boron subarsenide (B6As), neutral As antisite on the B site (As_{B}) (next to 6 B), 28-atom cell, As-rich
functional: DFT-PBE
defect formation energy: 4.6 eV

monoclinic Ge3 S1 Te2 (space group #8), neutral S antisite on the Ge site (S_{Ge}) (site 3 of 3), 24-atom cell, from the pure elements
functional: DFT-PBE
remark: doubtful: it includes the strain energy of another functional's geometry
defect formation energy: 1.4 eV

triclinic Al1 As3 In5 P2 Sb1 (space group #1), neutral vacant P site (Vac_{P}) (next to 4 In), 36-atom cell, from the pure elements
functional: DFT-r2SCAN
remark: doubtful
defect formation energy: 2.6 eV

ZnAl6SiN8 (space group Pm), neutral Al interstitial, 32-atom cell, from the pure elements
functional: PET-OMat-S+D3(BJ) (machine-learned potential)
defect formation energy: 6.5 eV

monoclinic Mo1 N2 W1 (space group #8), neutral vacant Mo site (Vac_{Mo}) (site 2 of 2), 24-atom cell, from the pure elements
functional: DFT-PBE
remark: doubtful: it includes the strain energy of another functional's geometry
defect formation energy: -1.4 eV

trigonal Hf1 S2 Se2 Sn1 (space group #156), neutral vacant Sn site (Vac_{Sn}), 24-atom cell, from the pure elements
functional: PBE+D3(BJ)
defect formation energy: 3.1 eV

Cd2SSe (space group P3m1), neutral Se interstitial, 36-atom cell, from the pure elements
functional: DFT-r2SCAN
remark: doubtful: it includes the strain energy of another functional's geometry
defect formation energy: 1.3 eV

trigonal Bi3 Se1 Te2 (space group #156), neutral vacant Se site (Vac_{Se}) (site 2 of 2), 36-atom cell, from the pure elements
functional: PET-OMAD-S+D3(BJ) (machine-learned potential)
defect formation energy: 1.7 eV

rhombohedral As1 Cd2 I1 (space group #160), neutral Cd antisite on the As site (Cd_{As}), 28-atom cell, from the pure elements
functional: DFT-PBEsol
defect formation energy: 1.6 eV

MgMo4Al (space group C2/m), neutral Mo-on-Mg antisite, 36-atom cell, from the pure elements
functional: DFT-PBEsol
defect formation energy: -0.7 eV

PtPdTe2Se2 (space group Pm), neutral Se-on-Pd antisite, 24-atom cell, from the pure elements
functional: DFT-PBEsol
defect formation energy: 1.2 eV

hexagonal Mo3 Nb1 S8 (space group #187), neutral vacant S site (Vac_{S}) (site 3 of 4), 36-atom cell, from the pure elements
functional: MACE-MPA-0 (machine-learned potential)
remark: doubtful: it includes the strain energy of another functional's geometry
defect formation energy: 2.3 eV

rhombohedral Al1 Ga2 N5 Sc2 (space group #166), neutral Ga antisite on the Al site (Ga_{Al}), 40-atom cell, from the pure elements
functional: DFT-PBEsol
defect formation energy: 2.3 eV

triclinic Al1 Ga1 In2 O6 (space group #1), neutral vacant O site (Vac_{O}) (next to 3 In), 30-atom cell, from the pure elements
functional: DFT-PBEsol
defect formation energy: 2.6 eV

hexagonal dimolybdenum nitride (space group #194), neutral native Mo interstitial (Mo_{i}), 24-atom cell, Mo-rich
functional: DFT-PBE
remark: doubtful
defect formation energy: 9.0 eV

Pb6SSe3Te2 (space group P3m1), neutral S vacancy, 48-atom cell, from the pure elements
functional: DFT-PBEsol
remark: doubtful
defect formation energy: 2.1 eV

6H-silicon carbide, neutral interstitial O atom (O_{i}), 48-atom cell, C-rich
functional: MACE-MPA-0+D3(BJ) (machine-learned potential)
defect formation energy: 1.9 eV

nickeline (NiAs) (space group P63/mmc), neutral As-on-Ni antisite, 32-atom cell, Ni-rich
functional: DFT (LDA)
remark: doubtful: it includes the strain energy of another functional's geometry
defect formation energy: 2.5 eV

Sc5InN6 (space group P-3m1), neutral In-on-Sc antisite (site 1 of 3), 36-atom cell, from the pure elements
functional: SevenNet-l3i5 (machine-learned potential)
defect formation energy: 4.6 eV

rhombohedral C4 Nb1 Ta2 Ti1 (space group #160), neutral vacant Ta site (Vac_{Ta}) (site 2 of 2), 32-atom cell, from the pure elements
functional: DFT-PBEsol
defect formation energy: 4.8 eV

BiSb3Te6 (space group Cm), neutral Sb vacancy (site 3 of 3), 30-atom cell, from the pure elements
functional: PBE+D3
remark: doubtful: it includes the strain energy of another functional's geometry
defect formation energy: 1.0 eV

spinel cadmium indate (space group #227), neutral In antisite on the Cd site (In_{Cd}), 28-atom cell, from the pure elements
functional: DFT-PBE
defect formation energy: -0.4 eV

orthorhombic Co2 Nb1 S2 Sb1 (space group #31), neutral vacant Sb site (Vac_{Sb}), 24-atom cell, from the pure elements
functional: DFT-PBEsol
defect formation energy: 2.2 eV

orthorhombic As1 Ga3 N2 (space group #36), neutral vacant Ga site (Vac_{Ga}) (3-fold site), 36-atom cell, from the pure elements
functional: DFT-r2SCAN
defect formation energy: 5.0 eV

La3YO6 (space group Cm), neutral Y-on-La antisite (site 2 of 3), 30-atom cell, from the pure elements
functional: DFT (LDA)
defect formation energy: -0.3 eV

rhombohedral C1 Mg1 Pb1 Se1 (space group #160), neutral Se antisite on the C site (Se_{C}), 28-atom cell, from the pure elements
functional: DFT-PBEsol
defect formation energy: -5.3 eV

rhombohedral Hg1 Li1 (space group #166), neutral vacant Hg site (Vac_{Hg}), 32-atom cell, Li-rich
functional: DFT-PBEsol
defect formation energy: 0.1 eV

trigonal Mg2 O3 Zn1 (space group #164), neutral vacant O site (Vac_{O}) (next to 3 Mg and 3 Zn), under +1.2% of biaxial strain in the (0001) plane ({111} on the underlying cubic axes), 24-atom cell, from the pure elements
functional: DFT (LDA)
defect formation energy: 5.9 eV

trigonal As2 Ge2 Te5 (space group #164), neutral Te antisite on the As site (Te_{As}), 36-atom cell, from the pure elements
functional: rVV10
defect formation energy: 0.7 eV

monoclinic Hf1 N6 Nb4 Ta1 (space group #6), neutral vacant N site (Vac_{N}) (next to 5 Nb and 1 Ta), 24-atom cell, from the pure elements
functional: DFT-PBEsol
defect formation energy: 2.9 eV

rhombohedral Al1 As6 Ga5 (space group #146), neutral vacant As site (Vac_{As}) (site 4 of 4), 24-atom cell, from the pure elements
functional: PET-OMat-S+D3(BJ) (machine-learned potential)
defect formation energy: 3.1 eV

monoclinic Fe1 Rb1 Te2 (space group #15), neutral vacant Rb site (Vac_{Rb}), 32-atom cell, from the pure elements
functional: DFT-PBE
defect formation energy: 2.2 eV